In3Al2P2As3 (Imm2) was studied in HSE06, where its unit-cell edge length a equals 4.128 Å, its b-axis lattice constant equals 4.139 Å, its cell parameter along the c axis equals 29.31 Å, its mass per unit volume equals 4.543 g cm⁻³, its nearest-neighbor distance averaged over all atoms equals 2.514 Å and its shortest bond length from P to its first coordination sphere equals 2.418 Å. Hf5GaN4 (I4/m) (at 6 GPa) was studied in LDA, where its DOS within ~0.2 eV of E_F equals 0.310 states/eV per atom. Within r2SCAN+rVV10, ZnRhF6 (R-3) is found to have a theoretical band gap of 0.3 eV. Sc2HfN (Immm) was studied in AM05 (remark: doubtful: it includes the strain energy of another functional's geometry), where its formation energy equals -0.9 eV atom⁻¹.